Mg2ZnSTe2 (P3m1), (11-20) surface, 6.5 Å film
functional: DFT (PBE)
γ_surf: 0.21 J m-2

rhombohedral LN (R3c), substitutional Hf on the Nb site (HfNb), 1/8 substitution
functional: DFT (PBEsol)
theoretical max. energy gap near EF: 3.419 eV
theoretical energy gap between occupied and unoccupied states: 0.000 eV
measured: undoped LiNbO3 (R3c): optical gap = 3.85 eV (single crystal, congruent composition, absorption edge at 322 nm)

WSeTe (Pm), atomically thin sheet, 1L
functional: PET-OMat-S+D3(BJ) (machine-learned potential)
formation energy from the elements: -0.18 eV/atom

ThAl2 (P6/mmm), (11-20) surface, 6.6 Å film
functional: r2SCAN meta-GGA
theoretical band-gap energy: 0.00 eV

In2S3 (R-3), (11-20) surface, 12.9 Å film
functional: DFT-LDA
γ_surf: 0.50 J m-2

MoW5(010) surface (Cmmm), 20.2 Å thick
functional: DFT-LDA
remark: doubtful: it includes the strain energy of another functional's geometry
γ_surf: 3.86 J m-2

YNiSi3(100) surface (Cmmm), 5.8 Å thick
functional: r2SCAN meta-GGA
remark: doubtful: it includes the strain energy of another functional's geometry
γ_surf: 1.64 J m-2

CaCdZn2O4 (Amm2)
functional: BLYP+D3
electron band mass: 0.22 mₑ

ordered Si0.5Ge0.25Sn0.25 (P3m1)
functional: DFT (PBEsol)
lattice parameter a: 4.044 Å
cell length c: 6.745 Å

Y3GaO6 (R3)
functional: DFT (PBEsol)
remark: doubtful
hole effective mass (harmonic mean over directions): 2.651 mₑ

ordered W0.5Mo0.5C(10-10) surface (P-3m1), 10.1 Å thick
functional: DFT (PBEsol)
remark: doubtful: it includes the strain energy of another functional's geometry
γ_surf: 2.68 J m-2

K2NiF4-type Sr2VO4(001) surface, 19.2 Å thick
functional: DFT (PBEsol)
D(E) averaged from about 0.2 eV below to about 0.2 eV above EF: 0.361 states/eV per atom
electron spin polarization in an energy window around EF: 83.73 %
highest spin moment of any atom: 0.769 Bohr magnetons